Task: estimate the DFT-r2SCAN result for tetragonal YB2C (P42/mbc).
Answer: reflectance at a wavelength of 450 nm 28 %, reflectance at a wavelength of 550 nm 31 %, reflectance at a wavelength of 633 nm 38 % and reflectance at a wavelength of 650 nm 40 %

Q: What does DFT-r2SCAN give for orthorhombic Sn5Sr3 (Cmcm)?
A: The reflectance at a wavelength of 450 nm is 55 %, the reflectance at a wavelength of 550 nm is 58 %, the reflectance at a wavelength of 633 nm is 53 % and the reflectance at a wavelength of 650 nm is 53 %.